Simulation summary

[DFT-PBEsol] CuInSn2O6 (space group Pmm2): magnetization M = 0.02 μ_B/atom
[SevenNet-0 (machine-learned potential)] RhCoCuNi (space group Cm): shear modulus (VRH average) = 60.10 GPa, E_VRH = 164.2 GPa, largest normal-mode wavenumber at the simulation cell's Brillouin-zone center = 258.8 cm^-1, ΔE relative to the Pmm2 ordered structure (50% unlike pairs) = 3.618 meV per atom
[MACE-MPA-0 (machine-learned potential)] Mg2TiGeO6 (space group R3), +1.5% biaxial strain parallel to (0001): V/N = 10.6 Å³/atom
[DFT (r2SCAN)] Zr2TiGeO8 (space group Cm), at 10 GPa: V/N = 12.5 Å³/atom
[DFT-PBE] Pb2ZrTiO6 (space group R3m): theoretical direct band gap = 2.826 eV
[PBE+U] K2Ag4Co2O5 (space group P21/c): a = 6.662 angstrom, cell length b = 6.801 angstrom, unit cell dimension c = 12.02 angstrom, β (conventional cell) = 122.0 degrees
[DFT-PBE] LiCrF4 (space group I41/amd): V/N = 11.2 Å³/atom
[GW (G0W0 from PBE)] W2SeTe3 (space group P3m1) (remark: doubtful): theoretical energy gap = 0.88 eV
[DFT-PBEsol] Au2In3Sb (space group R3m), -0.75% biaxial strain in the (0001) plane: V/N = 23.8 Å³/atom
[DFT-PBE] SrHfO3 (space group Imma), -3% biaxial strain in the (001) plane: a = 5.671 angstrom, cell length b = 7.963 angstrom, unit cell dimension c = 5.964 angstrom, crystallographic density Dx = 7.748 g/cm^3, average nearest-neighbour interatomic distance = 2.158 angstrom, shortest O–neighbor distance in the first coordination shell = 2.057 angstrom; vs expt.: unstrained SrHfO3 (orthorhombic perovskite, Pnma): density 7.6 g/cm³
[DFT-PBEsol] HfZrNb2N4 (space group P2/m), +0.8% biaxial strain in the (001) plane: V/N = 11.1 Å³/atom
[SevenNet-0 (machine-learned potential)] CoAg2Cu (space group Pmm2): V/N = 15.0 Å³/atom